DFT results

Task: estimate the PBE0-D3(BJ) result for the gas-phase reaction ZnBr2 → ZnBr + Br.
Answer: d_reactant(Zn-Br), leaving ligand 2.203 Å, total WMBO to the leaving ligand 0.55, relaxed force constant of the breaking bond 229 N/m, QTAIM charge of the leaving ligand in the reactant -0.49 e and electronic dissociation energy with fragments kept at their geometries in the reactant 386 kJ mol⁻¹